At the PBE0-D3(BJ) level, gaseous BiCl2(OiPr) shows a Bi-Cl distance (centre to ligand) of 2.440 Å, a Bi-O distance (centre to ligand) of 2.021 Å, an intrinsic atomic orbital charge on the central Bi of 1.26 e and a Bader charge on the central Bi of 1.66 e.
According to DFT (r2SCAN), an O atom (bonded to 3 In and 1 Zn; 3.39 Å from the defect) at interstitial H (charge -1; as a hydroxyl; nearest metals In at 2.6 Å, In at 2.6 Å, Zn at 2.7 Å, In at 2.7 Å and In at 2.9 Å) in amorphous ternary oxide containing indium and zinc in a mole ratio of 1 to 1 (remark: such values missed their lab check; a learned potential made the glass; it may ionize in a larger cell; metals trap two of the electrons, and in HSE06 such forms are almost never as stable as charge +1) has a quadrupole coupling C_Q of ¹⁷O of 2.17 MHz and a field-gradient asymmetry η of 0.32.
According to ωB97M-V//ωB97X-D3(BJ), the dissociative attachment of a free electron to WOBr2 (gas phase, products WBr2⁻ and O) (remark: not checked against measurements; a ground state's spin is unsure) has a thermochemical threshold energy at 0 K of 5.57 eV.
At the r2SCAN+rVV10 level, Ti(NMe2)4 adsorbed on Si(100)-(2×1), with one Cl on each dimer atom (intact molecule, surface coverage 0.85 nm^-2) (remark: the gap nearly closes, so it's sensitive to the cell and method) shows a net Bader charge on the adsorbate of 0.03 e and a vacuum level shift on adsorption of -0.11 eV.
According to r2SCAN+rVV10, the band of the bend of OH bonded to two Hf (the 2nd highest in wavenumber of 5 such; one mode per cell) at the reacting site after the step O-H* + HfCl4 → O-HfCl3* + HCl on HfO2(-111) (monoclinic, hydroxylated, terminal OH 2.3/nm², bridging OH 2.3/nm²) (1.3 nm² surface cell) (remark: such values missed their lab check in r2SCAN+rVV10; the product may have lower forms) has a harmonic wavenumber of 934 cm-1 and a harmonic wavenumber with D in place of H of 673 cm-1.
According to r2SCAN+SOC, Mg3Pt (space group P63/mmc) (r2SCAN-relaxed structure) has a ballistic conductance per area (across the (0001) plane) of 0.501 ×10¹⁵ S/m², a ballistic conductance per area (across the (10-10) plane) of 0.592 ×10¹⁵ S/m², a ballistic conductance per area (across the (11-20) plane) of 0.586 ×10¹⁵ S/m² and a ballistic conductance per area (across the (10-11) plane) of 0.597 ×10¹⁵ S/m².
According to LAK on r2SCAN geometries, an O atom (bonded to 1 In and 3 Zn; 3.01 Å from the defect) at an O vacancy holding one H (charge +1; as H on metal; the missing O was bonded to 1 In and 3 Zn; nearest metals Zn at 1.7 Å, In at 2.1 Å, Zn at 2.2 Å, Zn at 2.5 Å and Zn at 3.1 Å) in amorphous ternary oxide containing indium and zinc in a mole ratio of 1 to 3 (remark: such values missed their lab check; a learned potential made the glass) has a quadrupole coupling C_Q of ¹⁷O of -1.85 MHz.
At the r2SCAN+rVV10 level, 3-atom Pd nanocluster on ML h-BN (minimum-energy configuration found, non-reacted with the surface) (remark: this method missed its lab check) shows a binding energy per atom against isolated adatoms (positive if bound) of 0.61 eV, an energy to detach one atom as an isolated adatom of 1.30 eV and a binding energy per atom against free atoms (positive if bound) of 1.90 eV.